Formula; Space group; Case; Theory; Remark; Volume [Å³/atom]
CsSrInCl6; P312; -; PET-MAD-S 1.6 (machine-learned potential); -; 37.0
ScGeTe; P4/nmm; -; TM; -; 21.3
LiAlSiSe4; I-4; -; HSE12; -; 24.1
PbGe; C2/m; at 2 GPa; DFT (LDA); -; 28.0
TaNb4; I4/m; -; DFT (r2SCAN); -; 18.0
Al5Zn; P-6m2; -; mBEEF; -; 16.0
MgHg4S3Te2; R3m; -; PET-MAD-S 1.6 (machine-learned potential); -; 29.3
SrCuPdGa2; I-4m2; -; DFT (LDA); -; 18.7
InGa2BAs2P2; Cm; -; PET-OMat-S (machine-learned potential); -; 21.0
CdZnTe2; P-4m2; -; Stillinger-Weber (force field); -; 31.1
Na2PtI6; R-3; +1.5% uniaxial strain along [11-20]; PET-OMat-S+D3(BJ) (machine-learned potential); -; 33.5
PtAuAg2; P-6m2; -; DFT-PBEsol; -; 16.2
Ba2PoTe; P4/mmm; -; DFT-PBEsol; -; 43.1
PdGaO2; P6_3/mmc; -; optPBE-vdW; -; 11.8
K2YRuO6; Fm-3m; -; DFT (LDA); -; 13.3
Ge2Sn3S4Se6; P3m1; -; HSE06+D3(BJ); -; 22.2
AgTeF6; Fm-3m; -; HISS; -; 20.7
TaAl; P-6m2; -; LAK; -; 17.5
Hf2SnSSe5; P3m1; uniaxial strain ε = +1.6% along [11-20]; HSE06+D3(BJ); -; 23.9
Zn4SeS2Te; Cm; uniaxial strain ε = +1.2% along [100]; DFT-PBEsol; -; 22.2
AgGaCl3Br; P1; uniaxial strain ε = +1% along [100]; DFT (r2SCAN); -; 30.1
In3BN4; P-43m; -; PET-OMat-S (machine-learned potential); -; 12.8
Mg2GeS4; I-42m; -; DFT (r2SCAN); -; 24.1
Cs2SrPb2Se4; C2/m; -1% (001) biaxial strain; SevenNet-l3i5 (machine-learned potential); -; 38.4
NbMoRh2Al4; P-4m2; -; PET-OMat-S (machine-learned potential); -; 15.2
Sc3CuGa5; P-62m; -; DFT (LDA); -; 16.2
NaGaGe; P6_3/mmc; -; SevenNet-0+D3(BJ) (machine-learned potential); doubtful: it relaxed to a cell whose proportions differ from the given one's by over 8%; 22.0
Ta8NiSi3; P422; -; DFT (r2SCAN); -; 15.9
MgInCl3; Pm-3m; -; rev-vdW-DF2; -; 24.5
Co4Ir2Ni3; C2/m; -; DFT (LDA); doubtful; 10.8
Ti2HgCl4; C2/m; -; r2SCAN+D3(BJ); -; 24.3
Pb2SeTe; Pmm2; -; GFN1-xTB (tight binding); -; 29.0